rev-vdW-DF2 gives an adlayer of atomic Mo on Mo(111) (in-plane cell area 1.2 nm²) (remark: a forced packing, past saturation) a work function at an adsorbate density of 18.3 nm⁻² of 4.33 eV and a mean Bader charge per adsorbate at 18.3 per nm² of -0.02 e. RPBE on rescaled r2SCAN geometries gives a suspended 0.85 nm diameter [2-1-10]-oriented nanowire of WC (space group No. 187) (16 atoms per unit cell, composition W8C8) (remark: this method missed its lab check on elements' work functions) a Φ of 4.58 eV. RPBE//r2SCAN+rVV10 gives ruthenium (10-10) surface, bare before adsorption, with 17.4 × 10¹⁴ O atoms/cm² adsorbed (surface area of 0.92 nm² per cell) (remark: a rebuilt layer, which a real surface needn't reach; r2SCAN+rVV10 missed its lab check on level shifts; r2SCAN+rVV10's magnetism here may be an artefact) an electron work function of 5.71 eV and a work function change relative to the unmodified surface of 1.15 eV. r2SCAN+rVV10 predicts that Ti adatom on free-standing graphene with a H-passivated six-atom pore (one ring missing), one H on each of the 6 rim atoms (adsorbed state, 72-atom supercell of the sheet) has a work function of the face carrying the atom of 3.47 eV. rev-vdW-DF2//r2SCAN+rVV10 gives copper (111) surface, bare before adsorption, with 4.6 × 10¹⁴ Br atoms/cm² adsorbed (surface area of 0.66 nm² per cell) (remark: r2SCAN+rVV10 missed its lab check on level shifts) an electron work function of 5.12 eV and a work function change relative to the unmodified surface of 0.06 eV. r2SCAN+rVV10 predicts that aluminum (111) surface, bare before adsorption, with 3.6 × 10¹⁴ I atoms/cm² adsorbed (surface area of 0.83 nm² per cell) (remark: this method missed its lab check on level shifts) has an electron work function of 4.64 eV and a work function change relative to the unmodified surface of 0.45 eV. rev-vdW-DF2//r2SCAN+rVV10 gives the initially bare NiSi(010) surface (Pnma, shortest axis b) at an adsorbed F coverage of 3.5 nm⁻² (surface area of 1.13 nm² per cell) (remark: the starting surface has a lower form) an electron work function of 5.63 eV and a work function change relative to the unmodified surface of 0.76 eV. rev-vdW-DF2 gives an adlayer of BH on Ir(211) (1.09 nm² cell) a work function at an adsorbate density of 20.1 nm⁻² of 4.94 eV, a mean Bader charge per adsorbate at 20.1 per nm² of 0.24 e, a work function at an adsorbate density of 21.0 nm⁻² of 4.86 eV, a mean Bader charge per adsorbate at 21.0 per nm² of 0.23 e, a work function at an adsorbate density of 21.9 nm⁻² of 4.47 eV and a mean Bader charge per adsorbate at 21.9 per nm² of 0.23 e. PBEsol on rescaled r2SCAN geometries gives a suspended 0.55 nm diameter [100]-oriented nanowire of TiSi2 (space group No. 63) (6 atoms per unit cell, composition Ti2Si4) (remark: this method missed its lab check on elements' work functions) a Φ of 3.82 eV. PBEsol on rescaled r2SCAN geometries predicts that a free-standing 1.84 nm thick (111) film of CoSi2 (space group Fm-3m) (18 atomic layers, both faces Si-terminated and cut 0.77 Å above the next Co layer, with 8.2 F atoms/nm² adsorbed in an ordered layer on the top face) (remark: this method missed its lab check on elements' work functions; partly reconstructed from the ideal cut) has a mean work function φ (upper and lower surfaces) of 5.91 eV. rev-vdW-DF2 predicts that an adlayer of C6H6 on Si-terminated Mo5Si3(110) (1.01 nm² cell) has a work function at an adsorbate density of 1.0 nm⁻² of 4.55 eV, a mean Bader charge per adsorbate at 1.0 per nm² of 0.01 e, a work function at an adsorbate density of 2.0 nm⁻² of 4.21 eV, a mean Bader charge per adsorbate at 2.0 per nm² of -0.72 e, a work function at an adsorbate density of 3.0 nm⁻² of 4.22 eV and a mean Bader charge per adsorbate at 3.0 per nm² of -0.49 e. rev-vdW-DF2 gives an adlayer of atomic P on Si-terminated MnP-type RhSi(011) (axes b < a < c) (1.58 nm² cell) (remark: lies above a mixture of thinner and denser layers in rev-vdW-DF2) a work function at an adsorbate density of 5.1 nm⁻² of 5.00 eV and a mean Bader charge per adsorbate at 5.1 per nm² of -0.34 e. r2SCAN meta-GGA predicts that a freestanding (100) thin film (t = 1.14 nm) of Rh (space group No. 225) (6-atomic-layer-thick film) (remark: this method missed its lab check on elements' work functions) has a Φ of 5.09 eV. r2SCAN+rVV10 gives a full inhibitor layer of pyrrole (bound by pyrrole → C4H4N* + ½ H2) on clean W(110) (lateral cell area 1.48 nm², 4.7 molecules per square nanometre) (remark: the full layer is unfavourable at 200 °C and 100 Pa) a workfunction of 3.49 eV. rev-vdW-DF2 predicts that the SiH3-covered Si-terminated HfSi(210) surface (cell axes b < c < a) (in-plane cell area 1.07 nm²) has a work function at an adsorbate density of 0.9 nm⁻² of 4.21 eV, a mean Bader charge per adsorbate at 0.9 per nm² of -0.49 e, a work function at an adsorbate density of 1.9 nm⁻² of 4.80 eV, a mean Bader charge per adsorbate at 1.9 per nm² of -0.44 e, a work function at an adsorbate density of 2.8 nm⁻² of 4.61 eV and a mean Bader charge per adsorbate at 2.8 per nm² of -0.44 e. rev-vdW-DF2//r2SCAN+rVV10 gives silver (111) surface, bare before adsorption, with 6.9 × 10¹⁴ I atoms/cm² adsorbed (surface area of 0.86 nm² per cell) (remark: a rebuilt layer, which a real surface needn't reach; r2SCAN+rVV10 missed its lab check on level shifts) an electron work function of 5.56 eV and a work function change relative to the unmodified surface of 0.82 eV.